First-principles data

| compound | space group | functional | result |
|---|---|---|---|
| ordered Sr2Zn0.5Mg0.5 | P4/mmm, tetragonal | r2SCAN | lowest zone-centre optic mode frequency (negative when imaginary) 39.47 1/cm |
| K2Cs2OCl2 | I4/mmm, tetragonal | SevenNet-l3i5 (machine-learned potential) | average volume per atom 35 Å3/atom |